| compound | system | method | remark | log10 of the net rate per site in s⁻¹ at 250 °C, ignoring competing reactions | log10 of the net rate per site in s⁻¹ at 400 °C, ignoring competing reactions | log10 of the net rate per site in s⁻¹ at 550 °C, ignoring competing reactions |
|---|---|---|---|---|---|---|
| amorphous Al2O3 with 7.2 OH per 100 Å² of surface | reaction O-H* + MoCl5 → O-MoCl4* + HCl at a full inhibitor layer of pivalic acid (bound by tBuCOOH + OH* → C5H9O2* + H2O; 3.6 per nm²), less one molecule per cell,, 1.11 nm² cell, gas at 10 Pa | transition-state theory on r2SCAN+rVV10 | not checked against measurements; from a constrained structure, not a true saddle; one patch of a glass that a learned potential made; the slab has a lower form; the true top may be higher; with estimated vibrations | -5.5 | -4.8 | -4.4 |